According to hybrid DFT (HSE06), WAuNi2 in I-4m2 has a density of states within about 0.2 eV of the Fermi energy of 0.509 states/eV per atom and an average v_F of 4.084 10⁵ m/s.